Simulation summary

crystal  symmetry  method  result
Zr3Ta3FeGa2  P-62m  DFT-r2SCAN  average net Bader charge per Zr atom 1.28 e; average net Bader charge per Ta atom 0.24 e; average net Bader charge per Fe atom -1.67 e; average net Bader charge per Ga atom -1.43 e
KNa3RuO5  C2/m  DFT-r2SCAN  average net Bader charge per K atom 0.84 e; average net Bader charge per Na atom 0.87 e; average net Bader charge per Ru atom 2.14 e; average net Bader charge per O atom -1.12 e
intermetallic Zn2Ga5  C2/c  DFT-r2SCAN  average net Bader charge per Zn atom 0.06 e; average net Bader charge per Ga atom -0.02 e
PtAg2  P-3m1  DFT-r2SCAN  average net Bader charge per Pt atom -0.25 e; average net Bader charge per Ag atom 0.12 e
ordered CaMg0.5Zn1.5  P63/mmc  DFT-r2SCAN  average net Bader charge per Ca atom 1.28 e; average net Bader charge per Mg atom 1.12 e; average net Bader charge per Zn atom -1.23 e
Sb(SeH)Se  Pnma  r2SCAN+rVV10  average net Bader charge per Sb atom 1.03 e; average net Bader charge per H atom -0.06 e; average net Bader charge per Se atom -0.48 e
NH4ZnBP2O8  P-1  DFT-r2SCAN  average net Bader charge per N atom -1.17 e; average net Bader charge per H atom 0.51 e; average net Bader charge per Zn atom 1.41 e; average net Bader charge per B atom 2.46 e; average net Bader charge per P atom 3.89 e; average net Bader charge per O atom -1.56 e
intermetallic Zr3NiAu2Al3  P-62m  DFT-r2SCAN  average net Bader charge per Zr atom 1.63 e; average net Bader charge per Ni atom -2.86 e; average net Bader charge per Au atom -2.83 e; average net Bader charge per Al atom 1.21 e
rubidium silver fluoride Rb3AgF6  P21/c  DFT-r2SCAN  average net Bader charge per Rb atom 0.91 e; average net Bader charge per Ag atom 1.57 e; average net Bader charge per F atom -0.72 e
Y2Rh3Si5  C2/c  DFT-r2SCAN  average net Bader charge per Y atom 1.73 e; average net Bader charge per Rh atom -1.35 e; average net Bader charge per Si atom 0.12 e
scandium titanium indium carbide ScTi2InC  P4/mmm  DFT-r2SCAN  average net Bader charge per Sc atom 1.51 e; average net Bader charge per Ti atom 1.28 e; average net Bader charge per In atom -1.73 e; average net Bader charge per C atom -2.35 e
Heusler ScPt2Al  -  DFT-r2SCAN  average net Bader charge per Sc atom 1.68 e; average net Bader charge per Pt atom -1.76 e; average net Bader charge per Al atom 1.85 e